[LDA (VWN)] ZrTiN2 in P-6m2: density of states within about 0.2 eV of the Fermi level = 0.272 states/eV per atom, mean Fermi velocity = 4.251 10⁵ m/s
[optB88-vdW] 2H-NbSe2, -1% isotropic strain within the (0001) plane: density of states within about 0.2 eV of the Fermi level = 0.897 states/eV per atom
[LDA] fcc Pd: density of states within about 0.2 eV of the Fermi level = 2.078 states/eV per atom, mean Fermi velocity = 3.074 10⁵ m/s, shear modulus (Hill average) = 55.05 GPa, Young's modulus (Hill average) = 152.8 GPa, elastic constant C11 = 270.4 GPa, elastic constant C12 = 206.4 GPa [experiment: shear modulus 43 GPa (polycrystal, 298 K, coarse-grained, ultrasonic), Young's modulus 124 GPa (298 K), C11 227.1 GPa (fcc, 298 K), C12 176 GPa (cubic, single crystal)]
[LDA] Cu2As in P4/nmm: density of states within about 0.2 eV of the Fermi level = 0.328 states/eV per atom
[PBE+D3(BJ)] CdGa2PbO6 in P-3m1, using the CdGa2SnO6 cell parameters: density of states within about 0.2 eV of the Fermi level = 0.211 states/eV per atom
[PBEsol] PdPtNi2 in Pmm2: density of states within about 0.2 eV of the Fermi level = 1.713 states/eV per atom, mean Fermi velocity = 2.066 10⁵ m/s, spin polarisation near the Fermi level = -68.90 %, largest spin moment on one atom = 0.803 μB
[PBEsol] NbWMo5 in Fmm2, -1.6% strain applied along the [001] axis: density of states within about 0.2 eV of the Fermi level = 0.526 states/eV per atom, energy relative to the unstrained cell = 4.049 meV/atom, uniaxial stress, positive in tension = -4.643 GPa
[PBEsol] SnGe3 in R3m, -0.5% strain applied along the [11-20] axis: density of states within about 0.2 eV of the Fermi level = 0.065 states/eV per atom, energy relative to the unstrained cell = 0.184 meV/atom, uniaxial stress, positive in tension = -0.435 GPa
[r2SCAN] Pb3Pt2S4Se in Cm: density of states within about 0.2 eV of the Fermi level = 0.392 states/eV per atom
[revPBE+D3(BJ)] CuInO2 in P4mm: density of states within about 0.2 eV of the Fermi level = 0.306 states/eV per atom, mean Fermi velocity = 5.465 10⁵ m/s
[LDA] In2NSb in P-4m2: density of states within about 0.2 eV of the Fermi level = 0.422 states/eV per atom, mean Fermi velocity = 4.563 10⁵ m/s, elastic constant C11 = 50.23 GPa, elastic constant C12 = 102.5 GPa, elastic constant C13 = 69.24 GPa, elastic constant C33 = 84.86 GPa
[r2SCAN] NbPt2S2Te4 in P3m1, +2% biaxial strain in the (0001) plane, other dimensions held: density of states within about 0.2 eV of the Fermi level = 0.584 states/eV per atom
[r2SCAN] B27 TiSi, +1% strain applied along the [010] axis: density of states within about 0.2 eV of the Fermi level = 0.272 states/eV per atom, energy relative to the unstrained cell = 0.988 meV/atom, uniaxial stress, positive in tension = 2.281 GPa
[PBEsol] YSc2N3 in P-3m1, (0001)-plane biaxial strain: -4.5%, cell clamped out of plane: density of states within about 0.2 eV of the Fermi level = 0.045 states/eV per atom, energy relative to the unstrained cell = 82.84 meV/atom, mean in-plane stress, positive in tension = -26.26 GPa
[r2SCAN] NaLaHfNbO6 in F-43m: density of states within about 0.2 eV of the Fermi level = 0.263 states/eV per atom
[PW91] InAlO3 in Pm-3m: density of states within about 0.2 eV of the Fermi level = 0.229 states/eV per atom